Calculated properties

When KRb3AuBr2Cl in Pm is calculated with r²SCAN, the average distance between Rb and its 6 nearest neighbours is 3.412 Å and the average distance between K and its 6 nearest neighbours is 3.338 Å.
When Rb2K2AuBr2Cl in P2/m is calculated with r²SCAN, the average distance between Rb and its 6 nearest neighbours is 3.359 Å and the average distance between K and its 6 nearest neighbours is 3.358 Å.